Computed values

Si(100)-p(2×2) (clean, buckled dimers), Cl atom (bonded to Zr; one of 2 alike) of intact adsorbed ZrCl4, coverage 0.85 per nm² by r2SCAN ΔSCF on r2SCAN+rVV10 geometries (remark: its lab check passed, but had no case like this; partly dissociated, with a bond stretched by over 18%; at best metastable, as a reacted form is lower) → core-level Cl 2p3/2 binding energy (from the vacuum level of the adsorbate-free surface, calibrated to one measured line) 203.14 eV
zinc-blende SiC (3C, F-43m) containing 7.6×10²⁰ Bi atoms/cm³ in place of 1.56% of the Si atoms, periodic array of neutral dopants, at the undoped r2SCAN lattice by r2SCAN (remark: not checked against measurements) → change from spin-orbit coupling in the Fermi level's depth in the band (undoped host with as many electrons in rigid bands) 0.000 eV